Computed values

Compound	Space group	Method	Bulk modulus [GPa]	measured
Na2CdGeSe3Te	Cm	MACE-MPA-0 (machine-learned potential)	19	-
rocksalt sodium hydride	-	PBEsol+D3(BJ)	28	bulk modulus = 19 GPa (NaCl)
Cd4HgS4Te	Cm	Stillinger-Weber (force field)	58	-
Mg2NiO4	Imma	PET-OMAD-S (machine-learned potential)	151	-